Simulation summary

With DFT (PBEsol), we obtain for rhombohedral ZnLiSeH [R-3m] a hole mass (harmonic mean over directions) of 0.479 m_e. Calculations on hexagonal silicon(IV) oxide (SiO2) [P6222] with DFT (PBEsol) yield a lowest optical phonon at the zone centre (negative if imaginary) of -65.14 cm⁻¹, a mean electronic relative permittivity of 2.370, a long-wavelength refractive index (mean over directions) of 1.540 and a birefringence (extraordinary less ordinary index) of 0.006. Experimentally, it has a refractive index of 1.54 (high (β) quartz, at 589 nm, mean over directions, high-temperature form) and a size of the birefringence of 0.007 (high quartz, at 589 nm). Experimentally, SiO2 (amorphous) has an electronic permittivity of 2.25. Calculations on monoclinic tantalum diarsenide (TaAs2) [C2/m] (-3% strain applied along the [010] axis) with HSE06 hybrid DFT yield a calculated band gap of 0.00 eV. Calculations on orthorhombic Ni4Ir3 [Imm2] with HSE06 hybrid DFT yield a net magnetic moment of 0.66 μB/atom. With MACE-MPA-0 (machine-learned potential), we obtain for monoclinic AlSc2YN4 [C2/m] (+1% biaxial strain parallel to (010)) a volume of 11.8 Å³/atom. With DFT (PBEsol), we obtain for tetragonal Au2Pt9Cr [P4/mmm] a volume of 15.1 Å³/atom. Calculations on Co7Ag [Fmm2] (+3% biaxial strain in the (001) plane, other dimensions held) with DFT (PBEsol) yield a mean distance to the nearest neighbour of 2.482 Å, a shortest distance from Ag to its first shell of neighbours of 2.525 Å and a longest distance from Ag to its first shell of neighbours of 2.641 Å. With r2SCAN meta-GGA, we obtain for stannite CdCu2GeTe4 (+2% strain along [001], no Poisson relaxation) (remark: doubtful: the gap is so narrow that the bands may be crossed or inverted) a calculated band gap of 0.07 eV.